- ZrBa2GeO6 [Fm-3m, #225], in the Ba2ZrSnO6 lattice: r²SCAN+rVV10 calculated direct band gap 3.603 eV
- Cu3PS4 [Pmn21]: hybrid DFT (HSE06) calculated direct band gap 2.402 eV